{"compound": "bare Ru(0001)", "system": "reaction Si(nPr)(OMe)3 → Si(nPr)(OMe)2* + OMe* (Si(nPr)(OMe)3 = trimethoxy(propyl)silane), 1.01 nm² cell", "method": "r2SCAN+rVV10", "remark": "not checked against measurements", "reaction energy (from the separated reactants to the adsorbed products, with the surface annealed) [eV]": -2.34}